| formula | case | theory | remark | result |
|---|---|---|---|---|
| interstitial H near the pseudomorphic Al₀.₂₅Ga₀.₇₅N/GaN(0001) interface | 5.0 Å into the Al0.25Ga0.75N from interface 1, the Ga face, (0001), of GaN against Al0.25Ga0.75N, bonded to 1 Ga + 1 N at charge +1, bonded to 1 Al + 2 Ga at charge -1, Fermi level at the VBM of GaN, against H2 molecules | HSE | one site in one model; not checked against measurements | defect formation energy in charge state +1 -0.69 eV; defect formation energy in charge state 0 2.99 eV; defect formation energy in charge state -1 4.97 eV |
| Rh(cyclo[CCHCHCHCH])(cod) adsorbed on Rh(211) | cod: 1,5-cyclooctadiene | optB88-vdW//rev-vdW-DF2 | the same calculation in rev-vdW-DF2 missed its lab check | E_f [reference phases: Rh(s), CH₄(g), H₂(g)] 10.32 eV |
| CH₃O on EtCp-precovered Ru(0001) (1.9 EtCp/nm²) | supercell area of 1.59 nm² | rev-vdW-DF2 | this method missed its lab check on clean surfaces | formation energy relative to CH₄(g), H₂O(g) and H₂(g) 0.50 eV |
| O interstitial in amorphous InGaZnO₄ (cooling rate 3 K/ps) | at a site where it rests at charge 0 as a peroxide ion, with O bonded to Ga at 2.06 Å, In at 2.37 Å, In at 2.44 Å, and O bonded to Ga at 1.86 Å, In at 2.44 Å, Fermi level at the conduction band minimum, against ½O2 | r²SCAN | a learned potential made the glass; not checked against measurements, and a related check on crystals missed; one site in one model | formation energy in charge state -2 -0.80 eV |
| an interstitial N2 molecule in amorphous Ga-Zn oxide (Ga:Zn = 5:1) | at a site beside a void where it rests at charge 0 as an N2 molecule, with N bonded to no metal, and N bonded to no metal, Fermi level at the conduction band minimum, against N2 gas | HSE | a learned potential made the glass; not checked against measurements; without dispersion; one site in one model | formation energy in charge state 0 1.11 eV |
| substitutional F on the O site in amorphous In-Ga-O (In:Ga = 2:1) | O site, originally CN = 3 with r(O–Ga) = 1.92, 1.94 Å and r(O–In) = 2.06 Å, EC − EF = 0, w.r.t. ½F₂ and ½O₂ | HSE | a learned potential made the glass; not checked against measurements; one site in one model; includes a lasting rearrangement of the glass | formation energy in charge state +1 -1.77 eV |
| MoO(OH)I₂ adsorbed on the Mo (321) facet | - | RPBE//rev-vdW-DF2 | the same calculation in rev-vdW-DF2 missed its lab check; a bond is so stretched that an adsorbate may be little more than its pieces; some starts fell apart, so it may be short-lived | reaction energy to form it from solid molybdenum and gaseous HI, H₂O and H₂ -5.76 eV |
| interstitial fluorine in amorphous indium zinc oxide (In:Zn = 5:1) | site of a threefold-coordinated fluoride anion at charge -1, F–In distances of 2.21, 2.32 and 2.36 Å, Fermi energy at the conduction band edge, with respect to ½F₂ | HISS | a learned potential made the glass; not checked against measurements; one site in one model | formation energy in charge state -1 -3.63 eV |
| Cl on O's site in amorphous In-Ga oxide (In:Ga = 1:2) | at an O site originally bonded to Ga at 1.83 Å, In at 2.06 Å, In at 2.15 Å, Fermi level at the conduction band minimum, against ½Cl2 and ½O2 | HISS | a learned potential made the glass; not checked against measurements; one site in one model | formation energy in charge state +1 2.88 eV; formation energy in charge state -1 2.81 eV |
| CH₃NCH(O)O adsorbed on the Cu (111) facet | - | RPBE//rev-vdW-DF2 | the same calculation in rev-vdW-DF2 missed its lab check; some starts fell apart, so it may be short-lived | E_f (vs. CH₄(g), NH₃(g), H₂O(g), H₂(g)) 5.96 eV |
| interstitial hydrogen near the interface between amorphous HfO₂ and the underlying amorphous InGaZnO₄ | 6.8 Å into the amorphous InGaZnO4 from interface 1, bonded to 1 O at charge +1, bonded to 1 O at charge -1, Fermi level at the VBM of amorphous InGaZnO4, against H2 molecules | HSE | one site in one model; not checked against measurements | defect formation energy in charge state +1 -3.30 eV |
| CH₂C(O)O adsorbed on the Ir (111) facet | - | rev-vdW-DF2 | this method missed its lab check | formation energy relative to CH₄(g), H₂O(g) and H₂(g) 2.28 eV |
| SiCl₂I(ads) on Mo₃Si(110) with Si termination | - | RPBE//rev-vdW-DF2 | the same calculation in rev-vdW-DF2 missed its lab check | E_f (vs. HCl(g), SiH₄(g), HI(g), H₂(g)) -2.67 eV |
| CHC(ads) on NbSi₂(101̄2) with Si termination | - | RPBE//rev-vdW-DF2 | the same calculation in rev-vdW-DF2 missed its lab check | formation energy (reference species: CH₄(g), H₂(g)) 2.78 eV |
| Ru(cyclo[CCHCHCHCH]) adsorbed on Al-terminated RuAl(100) | - | rev-vdW-DF2 | this method missed its lab check | E_f [reference phases: Ru(s), CH₄(g), H₂(g)] 5.98 eV |
| V_O centre in the near-interface region of the Al₂O₃/4H-SiC(0001) system | 3.1 Å into the amorphous Al2O3 from interface 2, the C face, (000-1), of 4H-SiC against Al2O3, at a site bonded to 3 Al, Fermi level at the VBM of 4H-SiC, against O2 molecules | HSE | one site in one model; not checked against measurements | defect formation energy in charge state +1 3.93 eV |